PET-OMAD-S (machine-learned potential) run on Ba4In2Te5Se3 (P1) finished: ΔH_f = -1.18 eV atom⁻¹
DFT (PBEsol) run on tetragonal Mg-La-Al compound Mg4La5Al (P4/mmm), neutral Al-on-Mg antisite (14-fold site), relative to the pure elements, supercell of 40 atoms finished: defect formation enthalpy ΔH_f = -0.52 eV
HSE06 hybrid DFT run on LaRhPdSbAs, film with its surfaces parallel to the (100) planes, approximately 9 Å thick, indexed in the ordered unit cell, with Ir on the outermost Rh sites finished: computed E_gap = 0.00 eV
optB88-vdW run on tetragonal rubidium gold oxide (RbAuO) (I4/mmm) finished: B_0 = 37 GPa